When an O vacancy defect near the interface of an amorphous Al$_{2}$O$_{3}$ film with a β-Ga$_{2}$O$_{3}$(-201) substrate (z = 1.0 Å into a-Al$_{2}$O$_{3}$ (z = 0 at interface 2), bonding neighbors: 3 Al) is calculated with r2SCAN meta-GGA (remark: one site in one model; one charge is only metastable; the same calculation in HSE06 missed its lab check), the Fermi-level position of the +1/0 charge-state crossover above the β-Ga$_{2}$O$_{3}$ VBM is 3.23 eV.

When an O vacancy defect near the interface of an amorphous SiO$_{2}$ film with a β-Ga$_{2}$O$_{3}$(-201) substrate (z = 1.4 Å into a-SiO$_{2}$ (z = 0 at interface 1), bonding neighbors: 2 Si) is calculated with HISS (remark: one site in one model; a metastable level in HSE06; the same calculation in HSE06 missed its lab check), the Fermi-level position of the +1/0 charge-state crossover above the β-Ga$_{2}$O$_{3}$ VBM is 3.22 eV.